rev-vdW-DF2 gives CH3CHCH(ads) on the mixed Ni–Si termination of NiSi(010) (unit cell edges b < a < c) a minimum bond length from adsorbed-species carbon to surface silicon of 1.88 angstrom, a minimum bond length from adsorbed-species carbon to surface nickel of 2.28 angstrom, a longest C-H bond length in the adsorbate of 1.11 angstrom and a longest C-C bond length in the adsorbate of 1.52 angstrom.